Calculated properties

trigonal barium zinc oxysulfide [P3m1], (11-20)-oriented surface, 6.0 Å film by HSE06 -> average distance from each atom to its closest neighbor 2.130 angstrom, geometric slab thickness excluding atomic radii 4.174 angstrom, shortest interatomic distance d_min 1.838 angstrom
monoclinic In2Al3P4Sb [Cm], (010)-oriented surface, 6.1 Å film by HSE06 -> average distance from each atom to its closest neighbor 2.415 angstrom, geometric slab thickness excluding atomic radii 4.976 angstrom, shortest interatomic distance d_min 2.312 angstrom
Au6Cu5In, (001) film, about 13 Å thick ({110} on the underlying cubic axes), with Ag for the outermost Au by GGA-PBEsol -> average distance from each atom to its closest neighbor 2.640 angstrom, distance between the outermost atomic planes 11.30 angstrom, shortest interatomic distance between a substituted site and the remainder of the film 2.644 angstrom
orthorhombic calcium peroxide [Immm], (001)-oriented surface, 13.7 Å film by HSE06 -> average distance from each atom to its closest neighbor 1.767 angstrom, geometric slab thickness excluding atomic radii 11.47 angstrom, shortest interatomic distance d_min 1.465 angstrom
monoclinic yttrium disulfide [C2/m], (010)-oriented surface, 8.5 Å film by HSE06 -> average distance from each atom to its closest neighbor 2.463 angstrom, geometric slab thickness excluding atomic radii 6.806 angstrom, shortest interatomic distance d_min 2.055 angstrom
tetragonal CdSn3Te4 [P4/mmm], (110)-oriented surface, 9.3 Å film by r²SCAN -> average distance from each atom to its closest neighbor 3.012 angstrom, geometric slab thickness excluding atomic radii 6.327 angstrom, shortest interatomic distance d_min 2.900 angstrom
rhombohedral Ru2Ir2CuAl3 [R-3m], (11-20)-oriented surface, 8.4 Å film by r²SCAN -> average distance from each atom to its closest neighbor 2.535 angstrom, geometric slab thickness excluding atomic radii 6.429 angstrom, shortest interatomic distance d_min 2.518 angstrom
α-ZrSi [Pnma], (110) surface, 9.9 Å film by r²SCAN -> average distance from each atom to its closest neighbor 2.565 angstrom, geometric slab thickness excluding atomic radii 9.751 angstrom, shortest interatomic distance d_min 2.365 angstrom
tetragonal YTe2 [P4/nmm], (100)-oriented surface, 6.6 Å film by r²SCAN -> average distance from each atom to its closest neighbor 3.070 angstrom, geometric slab thickness excluding atomic radii 5.155 angstrom, shortest interatomic distance d_min 3.019 angstrom
Ni3Si4 [R-3m], (10-11) surface, 9.3 Å film by r²SCAN -> average distance from each atom to its closest neighbor 2.271 angstrom, geometric slab thickness excluding atomic radii 7.706 angstrom, shortest interatomic distance d_min 2.226 angstrom
HfZrCTe [P-3m1], (11-20) surface, 8.7 Å film by r²SCAN -> average distance from each atom to its closest neighbor 2.407 angstrom, geometric slab thickness excluding atomic radii 8.264 angstrom, shortest interatomic distance d_min 2.183 angstrom
tetragonal Mg3Y2 [P4/mmm], (110)-oriented surface, 10.5 Å film by r²SCAN -> average distance from each atom to its closest neighbor 3.201 angstrom, geometric slab thickness excluding atomic radii 8.131 angstrom, shortest interatomic distance d_min 3.064 angstrom
Ba2LuWO6 [Fm-3m], (110) surface, 5.9 Å film by r²SCAN -> average distance from each atom to its closest neighbor 2.073 angstrom, geometric slab thickness excluding atomic radii 5.047 angstrom, shortest interatomic distance d_min 1.785 angstrom
rhombohedral Na3SmBr6 [R-3], (11-20)-oriented surface, 3.7 Å film by GGA-PBEsol -> average distance from each atom to its closest neighbor 2.830 angstrom, geometric slab thickness excluding atomic radii 4.494 angstrom, shortest interatomic distance d_min 2.800 angstrom
monoclinic PbCdOCl2 [P21/c], (010)-oriented surface, 12.1 Å film by HSE06 -> average distance from each atom to its closest neighbor 2.349 angstrom, geometric slab thickness excluding atomic radii 12.04 angstrom, shortest interatomic distance d_min 2.210 angstrom
rhombohedral KRhF6 [R-3m], (11-20)-oriented surface, 3.8 Å film by r²SCAN -> average distance from each atom to its closest neighbor 1.977 angstrom, geometric slab thickness excluding atomic radii 2.630 angstrom, shortest interatomic distance d_min 1.864 angstrom
Zr6CO2, (10-10) film, about 15 Å thick (on the ordered crystal's own axes), with N for the outermost O by GGA-PBEsol -> average distance from each atom to its closest neighbor 2.222 angstrom, distance between the outermost atomic planes 12.84 angstrom, shortest interatomic distance between a substituted site and the remainder of the film 2.091 angstrom
Ga3BN3P [P3m1], (11-20) surface, 7.9 Å film by HSE06 -> average distance from each atom to its closest neighbor 1.800 angstrom, geometric slab thickness excluding atomic radii 6.784 angstrom, shortest interatomic distance d_min 1.399 angstrom
tetragonal GdCo2B2C [I4/mmm], (100)-oriented surface, 7.0 Å film by GGA-PBEsol -> average distance from each atom to its closest neighbor 1.818 angstrom, geometric slab thickness excluding atomic radii 5.550 angstrom, shortest interatomic distance d_min 1.461 angstrom
hexagonal LiBeAs [P63mc], (11-20)-oriented surface, 7.7 Å film by HSE06 -> average distance from each atom to its closest neighbor 2.296 angstrom, geometric slab thickness excluding atomic radii 5.954 angstrom, shortest interatomic distance d_min 2.192 angstrom
rhombohedral lead hafnate [R-3], (11-20)-oriented surface, 11.3 Å film by GGA-PBEsol -> average distance from each atom to its closest neighbor 2.083 angstrom, geometric slab thickness excluding atomic radii 10.12 angstrom, shortest interatomic distance d_min 1.959 angstrom
Sr2PdCuAs4, (110) film, about 8 Å thick (on the ordered crystal's own axes), with Co for the outermost Pd by GGA-PBEsol -> average distance from each atom to its closest neighbor 2.546 angstrom, distance between the outermost atomic planes 6.495 angstrom, shortest interatomic distance between a substituted site and the remainder of the film 2.197 angstrom
orthorhombic Ba4SbS2 [Cmcm], (010)-oriented surface, 14.6 Å film by r²SCAN -> average distance from each atom to its closest neighbor 3.109 angstrom, geometric slab thickness excluding atomic radii 14.12 angstrom, shortest interatomic distance d_min 2.947 angstrom
Fe5Ge [P-3m1], (11-20) surface, 8.0 Å film by GGA-PBEsol -> average distance from each atom to its closest neighbor 2.395 angstrom, geometric slab thickness excluding atomic radii 6.354 angstrom, shortest interatomic distance d_min 2.374 angstrom
BaSrTe2 [R3m], (11-20) surface, 4.7 Å film by HSE06 -> average distance from each atom to its closest neighbor 3.160 angstrom, geometric slab thickness excluding atomic radii 2.679 angstrom, shortest interatomic distance d_min 3.115 angstrom
hexagonal Fe2Ga2S5 [P63/mmc], sheet, 1 layer by r2SCAN+rVV10 (remark: not the ground state) -> average distance from each atom to its closest neighbor 2.317 angstrom, distance between the outermost atomic planes 11.90 angstrom, a 3.597 angstrom
Mg2ZrO4 [C2/m], (010) surface, 6.6 Å film by HSE06 -> average distance from each atom to its closest neighbor 1.947 angstrom, geometric slab thickness excluding atomic radii 5.130 angstrom, shortest interatomic distance d_min 1.890 angstrom
tetragonal ScZrTiAl [P4/nmm], (100)-oriented surface, 4.2 Å film by r²SCAN -> average distance from each atom to its closest neighbor 2.800 angstrom, geometric slab thickness excluding atomic radii 2.390 angstrom, shortest interatomic distance d_min 2.736 angstrom
orthorhombic NbSiC2 [Pmn21], (100)-oriented surface, 7.9 Å film by r²SCAN -> average distance from each atom to its closest neighbor 1.896 angstrom, geometric slab thickness excluding atomic radii 6.485 angstrom, shortest interatomic distance d_min 1.803 angstrom
SrMgAl4 [P6/mmm], (10-10) surface, 8.0 Å film by r²SCAN -> average distance from each atom to its closest neighbor 2.820 angstrom, geometric slab thickness excluding atomic radii 6.661 angstrom, shortest interatomic distance d_min 2.585 angstrom
tetragonal Pb8Te [I4/mmm], (001)-oriented surface, 5.0 Å film by r²SCAN -> average distance from each atom to its closest neighbor 3.230 angstrom, geometric slab thickness excluding atomic radii 2.305 angstrom, shortest interatomic distance d_min 3.187 angstrom
HfTiMoNi [P4mm], (110) surface, 11.2 Å film by r²SCAN -> average distance from each atom to its closest neighbor 2.602 angstrom, geometric slab thickness excluding atomic radii 9.141 angstrom, shortest interatomic distance d_min 2.528 angstrom